Simulation summary

- theta-Al2O3, nitrogen atom occupying an oxygen lattice site, 3-fold Al-coordinated O site, mean distance 1.83 Å, total magnetic moment 1 μB for q = +2 and 0 μB for q = +1, metastable configuration for q = +1: hybrid DFT (HSE06) transition level above valence band (+2/+1) 1.66 eV, transition level below conduction band (+2/+1) 4.92 eV
- C [Fd-3m], Sc on C's site, net spin 0 μB at charge +1 and 1 μB at charge 0: hybrid DFT (HSE06) (remark: the spin is unsure; may be a broken-symmetry spin state) transition level above valence band (+1/0) 0.79 eV, transition level below conduction band (+1/0) 4.50 eV
- Ag_Mo in free-standing monolayer 2H-MoTe2: hybrid DFT (HSE06) (remark: such values missed their lab check) transition level above valence band (+1/0) 0.27 eV, transition level below conduction band (+1/0) 1.30 eV, transition level relative to the vacuum level (+1/0) -4.95 eV, transition level above valence band (0/-1) 0.94 eV, transition level below conduction band (0/-1) 0.63 eV, transition level relative to the vacuum level (0/-1) -4.27 eV
- HfZrO4 [Pc], C on O's site next to Sc on Hf's site, an ordered alloy, in its lowest form at each charge: hybrid DFT (HSE06) (remark: the spin is unsure; its two charges lie on unlike sites or axes; not checked against measurements) transition level above valence band (+1/-1) 3.26 eV, pressure coefficient of the transition level's height above the valence band (+1/-1) 11 meV/GPa, pressure coefficient of the transition level's depth below the conduction band (+1/-1) 0 meV/GPa
- O at an interstitial site in amorphous In-Ga-Zn oxide (In:Ga:Zn = 1:1:4 at. ratio), where, in charge state 0, a peroxide bond joins an O lying 2.00 Å from Zn and 2.20 Å from In to an O lying 1.97 and 1.99 Å from two Zn atoms: HSE06 (relaxed in HSE06) (remark: a learned potential made the glass; not checked against measurements, and a related check on crystals missed; one site in one model; includes a lasting rearrangement of the glass) transition level above valence band (0/-2) 1.46 eV
- H-adatom-decorated Co_W in isolated 1L 2H-WSe2: dielectric-dependent range-separated hybrid r2SCAN (remark: a charge is only barely stable; such values missed their lab check) transition level above valence band (-1/-2) 2.46 eV, transition level below conduction band (-1/-2) 0.12 eV, transition level relative to the vacuum level (-1/-2) -3.31 eV
- ordered Mg0.5Zn0.5Se [P-4m2], zirconium atom occupying a zinc lattice site, chemically ordered alloy: hybrid DFT (HSE06) (remark: less sure for a partly filled d or f shell; the host's gap may be too narrow) transition level above valence band (+2/+1) 1.55 eV, transition level below conduction band (+2/+1) 1.40 eV, transition level above valence band (+1/0) 2.63 eV, transition level below conduction band (+1/0) 0.31 eV
- fluorite CaF2, gallium atom occupying a calcium lattice site: hybrid DFT (HSE06) (remark: a charge may not be stable; the host's gap may be too narrow; this method missed its lab check) transition level above valence band (-1/-3) 9.37 eV, transition level below conduction band (-1/-3) 0.07 eV, transition level above valence band (-3/-4) 9.40 eV, transition level below conduction band (-3/-4) 0.05 eV
- rutile GeO2 [P4_2/mnm], vanadium atom occupying a germanium lattice site, total magnetic moment 0 μB for q = +1 and 1 μB for q = 0: DD-r2SCAN transition level above valence band (+1/0) 1.04 eV, transition level below conduction band (+1/0) 3.96 eV
- 2H-WS2, hydrogen in an interstitial position, net magnetization 0 μB (q = +1), 1 μB (q = 0), metastable geometry for q = +1: DD-r2SCAN transition level above valence band (+1/0) 0.91 eV, transition level below conduction band (+1/0) 0.60 eV
- beta-Ga2O3 [C2/m], magnesium atom occupying a gallium lattice site paired with an iron atom occupying a gallium lattice site, energetically preferred configuration in each charge state: hybrid DFT (HSE06) (remark: not checked against measurements) transition level above valence band (0/-1) 1.18 eV, pressure coefficient of the transition level's height above the valence band (0/-1) 20 meV/GPa, pressure coefficient of the transition level's depth below the conduction band (0/-1) 26 meV/GPa
- Al2SbAs [P-4m2], Ag on Al's site, an ordered alloy: DD-RSH-CAM (remark: spin-orbit coupling matters here, and is left out; less sure for a partly filled d or f shell) transition level above valence band (-1/-2) 1.02 eV, transition level below conduction band (-1/-2) 0.41 eV
- an extra Ir atom in hydrogenated amorphous silicon carbonitride (SiCN:H) with 21% H, mean over cells' lowest sites: r2SCAN+rVV10 on r2SCAN geometries (remark: not checked against measurements; the glass is a bond-switching model; the guest binds to a flaw of the glass in some cells; inside a band) transition level above valence band (+3/+1) -0.19 eV
- bixbyite In2O3, indium monovacancy paired with a zinc atom occupying an indium lattice site, at In sites with 6 O neighbors (average 2.18 Å) and 6 O neighbors (average 2.19 Å), spin moment 3 μB in the +1 charge state and 2 μB in the 0 charge state: DFT (r2SCAN) (remark: the same atoms are lower as another defect; the spin is unsure; this method missed its lab check) transition level above valence band (+1/0) 0.26 eV, transition level below conduction band (+1/0) 1.41 eV
- sphalerite ZnSe, oxygen in an interstitial position: r2SCAN with HSE06 band edges (remark: a lower state may be missing; the host's gap may be too narrow) transition level above valence band (+1/0) 0.18 eV, transition level below conduction band (+1/0) 2.24 eV
- alpha-GaN, phosphorus atom occupying a nitrogen lattice site paired with an aluminum atom occupying a gallium lattice site, total magnetic moment 1 μB for q = +1 and 0 μB for q = 0: DD-r2SCAN (remark: the pair isn't bound at some charges) transition level above valence band (+1/0) 0.39 eV, transition level below conduction band (+1/0) 3.30 eV
- diamond cubic Si [Fd-3m], Tc on Si's site, net spin 1 μB at charge 0 and 0 μB at charge -1: hybrid DFT (HSE06) transition level above valence band (0/-1) 0.47 eV, transition level below conduction band (0/-1) 0.67 eV [lab value: Si (Fd-3m): defect level below the conduction band = 0.07 eV (for Tc, acceptor)]
- As2Se3 [C2/m], interstitial Ni: hybrid DFT (HSE06) (remark: a lower state may be missing; less sure for a partly filled d or f shell; this method missed its lab check) transition level above valence band (+2/+1) 0.55 eV, transition level below conduction band (+2/+1) 0.47 eV
- rhombohedral BaTiO3, platinum atom occupying a titanium lattice site: hybrid DFT (HSE06) (remark: spin-orbit coupling matters here, and is left out; less sure for a partly filled d or f shell; a charge may not be stable; the host's gap is unsure) transition level above valence band (-1/-2) 3.11 eV, transition level below conduction band (-1/-2) 1.05 eV
- ordered AlSb0.75As0.25 [P-43m], silver in an interstitial position, chemically ordered alloy: r2SCAN+rVV10 with HSE06 band edges + a hydrogenic model with r2SCAN's band mass (remark: a lower state may be missing; spin-orbit coupling matters here, and is left out; less sure for a partly filled d or f shell) transition level above valence band (+1/0) 1.40 eV, transition level below conduction band (+1/0) 0.02 eV
- cubic Y2O3, antimony atom occupying an yttrium lattice site, Y site with 6 O ligands, mean bond length 2.28 Å, net spin moment 1 μB when the charge is +1 and 0 μB when it is 0: DFT (r2SCAN) (remark: one charge is never the lowest (negative U); this method missed its lab check) transition level above valence band (+1/0) 1.97 eV, transition level below conduction band (+1/0) 2.70 eV
- BiSbTe3 [P2/m], palladium atom occupying a bismuth lattice site, chemically ordered alloy: hybrid DFT (HSE06) (remark: an unsure finite-size correction; spin-orbit coupling matters here, and is left out; less sure for a partly filled d or f shell; a less sure level; this method missed its lab check) transition level above valence band (0/-1) 0.12 eV, transition level below conduction band (0/-1) 0.52 eV
- ordered Ga0.875Al0.125As [F-43m], gold in an interstitial position, chemically ordered alloy: hybrid DFT (HSE06) (remark: a lower state may be missing; spin-orbit coupling matters here, and is left out; less sure for a partly filled d or f shell; this method missed its lab check) transition level above valence band (+1/-1) 1.24 eV, transition level below conduction band (+1/-1) 0.24 eV
- ordered Ga0.25Al0.75P [P-43m], niobium atom occupying an aluminum lattice site, chemically ordered alloy: r2SCAN with HSE06 band edges (remark: less sure for a partly filled d or f shell) transition level above valence band (+2/+1) 0.40 eV, transition level below conduction band (+2/+1) 1.90 eV, transition level above valence band (+1/0) 1.02 eV, transition level below conduction band (+1/0) 1.28 eV